compound  symmetry  method  result
Au1 Gd2 Ge6  C2/m  r2SCAN meta-GGA  density 8.47 g/cm³; energy above competing phases 28 meV/atom; cohesive energy 4.35 eV/atom; states at Fermi level 0.28 per eV per atom
Cu2 Fe1 S4 Ti1  P-4m2  HSE06 hybrid DFT  theoretical least direct gap 1.15 eV; density 3.86 g/cm³